H-Si(111) surface with each top Si atom singly terminated, etch step (*Si)GeHCl2 + HF(g) + H2O(g) → *SiH + GeHCl2F(g) + H2O(g) (HF breaking the last Ge-Si back bond, with H2O as the proton's relay), computational cell spanning 1.15 nm² in the surface plane | r2SCAN+rVV10 | bond length d_Si–H in the product for the bond formed in the reaction: 1.50 Å